1. zinc-blende AlP, interstitial oxygen: HSE06 (remark: a further charge may be stable; a lower state may be missing; this method missed its lab check) highest stable charge state 0.00 e, q_min (lowest stable charge state) -2 e
2. trigonal Te, substitutional antimony: r2SCAN+rVV10 with HSE06 band edges (remark: this method missed its lab check) highest stable charge state 0.00 e, q_min (lowest stable charge state) -1 e
3. c-BN, interstitial copper: HSE06 (remark: a lower state may be missing; this method missed its lab check) highest stable charge state 2 e, q_min (lowest stable charge state) -1 e
4. ordered Ge0.25Si0.75 in P-4m2, sodium-for-germanium substitution, an ordered alloy: HSE06 (remark: a further charge may be stable; this method missed its lab check) highest stable charge state 1 e
5. 3C-SiC in F-43m, Ni on C's site: HSE06 (remark: this method missed its lab check) highest stable charge state 2 e, q_min (lowest stable charge state) 0.00 e
6. alpha-Ga2O3, platinum-for-gallium substitution: r2SCAN with HSE06 band edges (remark: a further charge may be stable) highest stable charge state 2 e, q_min (lowest stable charge state) 0.00 e
7. InAs, germanium-for-arsenic substitution: DD-RSH-CAM (remark: a further charge may be stable; this method missed its lab check) highest stable charge state 0.00 e, q_min (lowest stable charge state) -1 e
8. CuAu-ordered Ga0.5Al0.5As in P-4m2, gold-for-gallium substitution, an ordered alloy: r2SCAN with HSE06 band edges highest stable charge state 0.00 e, q_min (lowest stable charge state) -2 e